{"compound": "GaMg2As", "space_group": "R-3m", "method": "DFT (r2SCAN)", "ρ × λ (worst axis) [×10⁻¹⁶ Ω m²]": 82.8}
{"compound": "PdLaSbH", "space_group": "P3m1", "method": "DFT (r2SCAN)", "ρ × λ (worst axis) [×10⁻¹⁶ Ω m²]": 38.8}
{"compound": "Zr8Mg", "space_group": "I4/mmm", "method": "DFT (r2SCAN)", "ρ × λ (worst axis) [×10⁻¹⁶ Ω m²]": 23.1}
{"compound": "CuV9", "space_group": "Cmmm", "method": "DFT (r2SCAN)", "ρ × λ (worst axis) [×10⁻¹⁶ Ω m²]": 13.2}
{"compound": "Zn6Pt4La", "space_group": "P-6m2", "method": "DFT (r2SCAN)", "ρ × λ (worst axis) [×10⁻¹⁶ Ω m²]": 34.0}
{"compound": "Eu2AgTe4", "space_group": "P-4m2", "method": "r2SCAN+rVV10", "ρ × λ (worst axis) [×10⁻¹⁶ Ω m²]": 151, "charge-current spin polarization Pj [%]": -51}
{"compound": "Ag2Ca3", "space_group": "Immm", "method": "DFT (r2SCAN)", "ρ × λ (worst axis) [×10⁻¹⁶ Ω m²]": 23.4}
{"compound": "PrZn2", "space_group": "Imma", "method": "DFT (r2SCAN)", "ρ × λ (worst axis) [×10⁻¹⁶ Ω m²]": 14.6}
{"compound": "AlTi2B2", "space_group": "Cmmm", "method": "DFT (r2SCAN)", "ρ × λ (worst axis) [×10⁻¹⁶ Ω m²]": 30.8}
{"compound": "CrSc2B6", "space_group": "Pbam", "method": "DFT (r2SCAN)", "ρ × λ (worst axis) [×10⁻¹⁶ Ω m²]": 114}
{"compound": "Y2CTe", "space_group": "R-3m", "method": "DFT (r2SCAN)", "ρ × λ (worst axis) [×10⁻¹⁶ Ω m²]": 157}
{"compound": "Ir3RuZr4", "space_group": "I4/mmm", "method": "DFT (r2SCAN)", "ρ × λ (worst axis) [×10⁻¹⁶ Ω m²]": 14.1}
{"compound": "Mo2Y4Si3C3", "space_group": "C2/c", "method": "DFT (r2SCAN)", "ρ × λ (worst axis) [×10⁻¹⁶ Ω m²]": 42.8}
{"compound": "CoTiC", "space_group": "P-62m", "method": "DFT (r2SCAN)", "ρ × λ (worst axis) [×10⁻¹⁶ Ω m²]": 31.6}
{"compound": "CaLaZn4", "space_group": "Immm", "method": "DFT (r2SCAN)", "ρ × λ (worst axis) [×10⁻¹⁶ Ω m²]": 17.9}
{"compound": "Y4SrSe6", "space_group": "Cmcm", "method": "r2SCAN+rVV10", "ρ × λ (worst axis) [×10⁻¹⁶ Ω m²]": 437}
{"compound": "Ni5ZrSb", "space_group": "P4/mmm", "method": "DFT (r2SCAN)", "ρ × λ (worst axis) [×10⁻¹⁶ Ω m²]": 45.8}
{"compound": "Pt4Cu3Al", "space_group": "I4/mmm", "method": "DFT (r2SCAN)", "ρ × λ (worst axis) [×10⁻¹⁶ Ω m²]": 12.1}
{"compound": "Zn2Co3Ti2", "space_group": "R-3m", "method": "DFT (r2SCAN)", "ρ × λ (worst axis) [×10⁻¹⁶ Ω m²]": 17.4}
{"compound": "Au4MgCa3", "space_group": "P4/mmm", "method": "DFT (r2SCAN)", "ρ × λ (worst axis) [×10⁻¹⁶ Ω m²]": 11.4}
{"compound": "Cu2TiHfGe4", "space_group": "P4mm", "method": "DFT (r2SCAN)", "ρ × λ (worst axis) [×10⁻¹⁶ Ω m²]": 19.5}
{"compound": "Zn3PtLa", "space_group": "Cmcm", "method": "DFT (r2SCAN)", "ρ × λ (worst axis) [×10⁻¹⁶ Ω m²]": 41.8}
{"compound": "PuPa4O10", "space_group": "R-3m", "method": "DFT (r2SCAN)", "ρ × λ (worst axis) [×10⁻¹⁶ Ω m²]": 168, "charge-current spin polarization Pj [%]": 100}
{"compound": "PtSr3KO6", "space_group": "R-3c", "method": "DFT (r2SCAN)", "ρ × λ (worst axis) [×10⁻¹⁶ Ω m²]": 98.0, "charge-current spin polarization Pj [%]": -99}
{"compound": "Ga6ZnLa", "space_group": "P4/mmm", "method": "DFT (r2SCAN)", "ρ × λ (worst axis) [×10⁻¹⁶ Ω m²]": 40.9}
{"compound": "Sr3Ca7Pt4", "space_group": "C2/m", "method": "DFT (r2SCAN)", "ρ × λ (worst axis) [×10⁻¹⁶ Ω m²]": 46.9}
{"compound": "Au3Mg5Sr2", "space_group": "Cmc2_1", "method": "DFT (r2SCAN)", "ρ × λ (worst axis) [×10⁻¹⁶ Ω m²]": 34.7}
{"compound": "AgBa2Te", "space_group": "Cmcm", "method": "r2SCAN+rVV10", "ρ × λ (worst axis) [×10⁻¹⁶ Ω m²]": 190}
{"compound": "Hf4Bi3S", "space_group": "Pmmn", "method": "r2SCAN+rVV10", "ρ × λ (worst axis) [×10⁻¹⁶ Ω m²]": 50.8}
{"compound": "ordered Ti3In0.75Ga0.25", "space_group": "P4/mmm", "method": "DFT (r2SCAN)", "ρ × λ (worst axis) [×10⁻¹⁶ Ω m²]": 27.5, "charge-current spin polarization Pj [%]": 15}
{"compound": "Ga4Mg3Ca", "space_group": "P4/mmm", "method": "DFT (r2SCAN)", "ρ × λ (worst axis) [×10⁻¹⁶ Ω m²]": 13.0}
{"compound": "MnZn13", "space_group": "C2/m", "method": "DFT (r2SCAN)", "ρ × λ (worst axis) [×10⁻¹⁶ Ω m²]": 42.2}